Formula; System; Functional; Remark; Result
SH substituting for Se in freestanding single-layer InSe; -; rev-vdW-DF2; "depends on the cell's size; one charge is never the lowest in HSE06 (negative U); such values missed their lab check"; "trap level Et − Ev (0/-1) 1.00 eV; trap depth Ec − Et (0/-1) 0.46 eV; ε(0/-1) − E_vac -5.15 eV"
monoclinic ZrO2; chlorine interstitial; G0W0@r2SCAN + r2SCAN relaxation energies; "a lower state may be missing; a charge may not be stable; the host's gap may be too narrow; not converged with the cell's size; not checked against measurements"; "trap level Et − Ev (+1/0) 2.02 eV; trap level Et − Ev (0/-1) 1.73 eV"